According to DFT-PBEsol, Mo1 O6 Pb3 (C2/m) (-3% biaxial strain in (001), no Poisson relaxation) has a hole mass (harmonic mean over directions) of 0.504 m_e, a median energy of the optical transitions of 3.765 eV, an energy relative to the unstrained cell of 19.75 meV/atom and a mean in-plane stress, positive in tension of -6.967 GPa.
According to LAK, CSe2 (P42/mnm) (+1.5% shear strain between [110] and [001]) (remark: doubtful) has a hole mass (harmonic mean over directions) of 0.935 m_e.
According to DFT-r2SCAN, Ruddlesden-Popper Sr2SnO4 (I4/mmm) has a hole mass (harmonic mean over directions) of 1.385 m_e.
At the AM05 level, Bi1 O6 Pb1 Sb1 Sr1 (F-43m) shows a hole mass (harmonic mean over directions) of 0.656 m_e.
According to r²SCAN+D3(BJ)-ATM, CH7P7O4 (Pc) (-1% biaxial strain in the (100) plane) (remark: doubtful) has a hole mass (harmonic mean over directions) of 1.476 m_e.
According to v2-sregTM, BiAsTe (Pnma) (remark: doubtful) has a hole mass (harmonic mean over directions) of 0.208 m_e.
At the SCAN level, Cs1 H1 P1 (C2/m) shows a hole mass (harmonic mean over directions) of 0.627 m_e.
According to BLYP, 15R-SiC (under +2.25% shear between [11-20] and [1-100]) has a hole mass (harmonic mean over directions) of 0.714 m_e. As measured, unstrained SiC (4H, P63mc) has a hole mass of 1 m_e (300 K).
At the DFT-HSE06 level, F7 P1 Pb1 (P-1) (remark: doubtful) shows a hole mass (harmonic mean over directions) of 3.649 m_e.
According to PBEsol+D3(BJ), Cd2 Mg2 S1 Se3 (P3m1) has a hole mass (harmonic mean over directions) of 0.379 m_e.
At the DFT-PBEsol level, ZrSi5C6 (P-4m2) shows a hole mass (harmonic mean over directions) of 0.634 m_e.
At the rMGGAC level, C7H5IO2 (P2_1) (remark: doubtful) shows a hole mass (harmonic mean over directions) of 2.106 m_e.
At the rev-vdW-DF2 level, Mo1 Te8 W3 (Imm2) (-1% (010) biaxial strain) (remark: doubtful) shows a hole mass (harmonic mean over directions) of 0.534 m_e.
At the DFT (LDA) level, C2H4N2Se2 (P2_1/c) (lattice parameters set to C2H4N2S2 values) (remark: doubtful) shows a hole mass (harmonic mean over directions) of 1.989 m_e.
At the DFT-r2SCAN level, Li2 Nb2 S1 Se3 (P3m1) shows a hole mass (harmonic mean over directions) of 0.629 m_e, a shear modulus (Hill average) of 52.63 GPa, a Young's modulus (Hill average) of 128.1 GPa, an elastic constant C11 of 171.2 GPa and an elastic constant C12 of 45.81 GPa.
According to r²SCAN+D4, C10H24P2O4 (C2/m) (at 2 GPa) (remark: doubtful) has a hole mass (harmonic mean over directions) of 2.409 m_e.